Calculated properties

CdZn4O5 (space group Immm), +4.5% uniaxial strain along [010] by SevenNet-l3i5 (machine-learned potential) => energy relative to the unstrained cell 6.574 meV/atom, uniaxial stress, positive in tension 4.030 GPa
trigonal Ge3Si2C (space group P3m1), uniaxial [0001] strain of -3% by DFT (r2SCAN) => volume 17.8 Å³ per atom
MgCd2Hg2Se5 (space group C2221) by B3PW91 => calculated band gap 1.32 eV
CaSe2 (space group C2/c) by DFT (r2SCAN) => formation energy -1.45 eV per atom
tetragonal Mo3Co5 (space group P4/mmm) by MS-B86bl (remark: not the ground state; doubtful) => density of states within about 0.2 eV of the Fermi level 0.591 states/eV per atom
triclinic C10H12N2O8S2 (space group P-1) by r²SCAN+D3(BJ) => calculated smallest direct gap 3.845 eV
monoclinic Al5Pt3 (space group C2/m) by EAM (force field) (remark: doubtful: it relaxed to a cell whose proportions differ from the given one's by over 8%) => shear modulus (Hill average) 48.56 GPa, Young's modulus (Hill average) 132.3 GPa, Poisson's ratio (Hill average) 0.362, longitudinal speed of sound in a polycrystal 4.801 km/s, transverse speed of sound in a polycrystal 2.231 km/s, elastic Debye temperature 301.2 K
hexagonal Fe2Si (space group P-62m), under 3 GPa pressure by DFT (PBEsol) => change in volume -3.352 %
orthorhombic Au3Li3Mn2 (space group Pmmm) by MACE-MPA-0 (machine-learned potential) (remark: not the ground state) => bulk modulus 65 GPa
GeTiO3 (space group Amm2) by MS2 => hole mass (harmonic mean over directions) 0.665 m_e
cubic FeScSrBaO6 (space group F-43m) by DFT (PBEsol) => net magnetic moment 0.30 μB per atom
rhombohedral Sn2GeSi (space group R-3m), (11-20) in-plane biaxial strain of +1.2% by DFT (PBEsol) => density of states within about 0.2 eV of the Fermi level 0.160 states/eV per atom, mean in-plane stress, positive in tension 1.254 GPa